Simulation summary

We ran PBEsol on LaYSn₂ in No. 123 (keeping the LaYAl₂ lattice) and found that its average DOS within approximately ±0.2 eV of the Fermi level is 1.309 states/eV per atom, its ⟨v_F⟩ is 3.148 10⁵ m/s, its direction-averaged Drude plasma frequency is 4.559 eV, its in-plane Drude plasma frequency is 4.575 eV, its intraband plasma energy for polarisation parallel to the c axis is 4.526 eV and its ρ × λ (directional average) is 9.246 10⁻¹⁶ Ω m². When CrFe₄Pt in No. 216 is calculated with PBEsol (remark: doubtful), the average DOS within approximately ±0.2 eV of the Fermi level is 0.736 states/eV per atom, the spin polarization ratio near the Fermi energy is -7.38 %, the isotropic shear modulus μ (Hill approximation) is 123.0 GPa, the VRH Young's modulus is 306.3 GPa, the elastic stiffness constant C11 is 341.0 GPa and the elastic stiffness constant C12 is 129.9 GPa. When Mg₆PbO₈ in No. 225 is calculated with r²SCAN+rVV10, the E_form is -2.52 eV atom⁻¹. We ran r²SCAN+SOC on Ta₂NbRuN₄ in No. 25 and found that its E_form is -0.80 eV atom⁻¹.